Simulation summary

formula; functional; remark; Allen-Feldman thermal conductivity at 300 K [W/(m K)]; thermal diffusivity at 300 K [mm²/s]
melt-quenched amorphous silicon yttrium oxynitride (Si₀.₆₉Y₀.₃₁O₀.₇₃₈N₀.₇₃₈); r2SCAN+rVV10; "a learned potential made the glass; this method failed its lab check; its conductivities tend to be low"; 0.854; 0.412
melt-quenched amorphous Zr₀.₅₅Ti₀.₄₅Ox; r2SCAN+rVV10; "a learned potential made the glass; this method failed its lab check; its conductivities tend to be low"; 1.09; 0.420
melt-quenched amorphous Sn₀.₃₈In₀.₃₂Si₀.₃O₁.₈₄; r2SCAN+rVV10; "a learned potential made the glass; this method failed its lab check; its conductivities tend to be low"; 0.647; 0.287
melt-quenched amorphous S₀.₄₉Se₀.₃₃Ga₀.₁₈; r2SCAN+rVV10; "a learned potential made the glass; this method failed its lab check; its conductivities tend to be low"; 0.160; 0.113
amorphous Si25Se60Te15; r2SCAN+rVV10; "a learned potential made the glass; this method failed its lab check; its conductivities tend to be low"; 0.135; 0.115
melt-quenched amorphous Se₀.₈₈Ge₀.₁₂; r2SCAN+rVV10; "a learned potential made the glass; this method failed its lab check; its conductivities tend to be low"; 0.127; 0.100
melt-quenched amorphous boron-carbon-nitrogen (60 at.% B, 10 at.% C and 30 at.% N, 2.279 g/cm3); r2SCAN+rVV10; "a learned potential made the glass; this method failed its lab check; its conductivities tend to be low"; 1.57; 0.735
amorphous Hf55Si34Al11 oxynitride with 50% N; r2SCAN+rVV10; "a learned potential made the glass; this method failed its lab check; its conductivities tend to be low"; 0.702; 0.305
melt-quenched amorphous silicon yttrium oxynitride (Si₀.₇Y₀.₃O₁.₁₀₅N₀.₄₉₇); r2SCAN+rVV10; "a learned potential made the glass; this method failed its lab check; its conductivities tend to be low"; 0.831; 0.405
melt-quenched amorphous Nb₀.₃₇La₀.₃₆Hf₀.₂₇O₂; r2SCAN+rVV10; "a learned potential made the glass; this method failed its lab check; its conductivities tend to be low"; 0.746; 0.327
melt-quenched amorphous Hf₀.₃₉Al₀.₃₂Zr₀.₂₉O₁.₈₄; r2SCAN+rVV10; "a learned potential made the glass; this method failed its lab check; its conductivities tend to be low"; 0.925; 0.364
melt-quenched amorphous In₀.₈₅Si₀.₀₈Mg₀.₀₇Ox; r2SCAN+rVV10; "a learned potential made the glass; this method failed its lab check; its conductivities tend to be low"; 0.742; 0.306